Formula, Symmetry, Method, Remark, Enthalpy of formation [eV per atom]
SrCd2Ge2, "I4/mmm, tetragonal", DFT (LDA), -, -0.4
ZrTi3Ni4Sn4, "P-43m, cubic", DFT-PBEsol, -, -0.6
ZrNbSi2, "R-3m, rhombohedral", PBEsol+SOC, doubtful: it includes the strain energy of another functional's geometry, -0.5
ScYAl2N4, "R3m, rhombohedral", DFT-PBEsol, -, -1.5